Computed values

[B3LYP-D4/C-PCM] intermediate of the In(NH₂)₂(NH₃)-NHIn(NH₂)₂(NH₃) + HCl reaction (InN cluster model, In–N cleavage, in water), 3 further explicit waters, etchant at 1 mol/L, its parts already together, a path on which the metal first binds the new group; at this point: with the bond whole and a new group other than water on the metal: In-N distance (bond to the leaving group) = 2.232 Å